formula	system	theory	remark	¹⁷O quadrupole coupling constant (C_Q) [MHz]	asymmetry parameter of the nuclear quadrupole interaction
underdense amorphous InGaZnO4 of density 5.53 g/cm³	O atom (bonded to 3 In and 1 Zn; 3.23 Å from the defect) at an O vacancy (charge +2; the missing O was bonded to 2 In and 1 Zn; nearest metals In at 2.2 Å, In at 2.4 Å, Zn at 2.6 Å, Zn at 3.7 Å and Zn at 3.7 Å)	r2SCAN	such values missed their lab check; a learned potential made the glass	-1.16	0.50